Computed values

1. a-InGaZnO4 (cooling rate 3 K/ps), O atom (bonded to 2 In and 1 Ga; 3.90 Å from the defect) at an O vacancy (charge 0; the missing O was bonded to 2 Ga and 1 Zn; nearest metals Zn at 1.4 Å, Ga at 1.6 Å, Ga at 2.6 Å, Ga at 3.2 Å and Zn at 3.5 Å): r²SCAN (remark: not checked against measurements; a learned potential made the glass; with the core hole its sign may differ) ΔEB(O 1s, initial state) with respect to the pristine-film O average -0.66 eV, initial-state ΔBE(O 1s) vs. the same atom without the defect -0.01 eV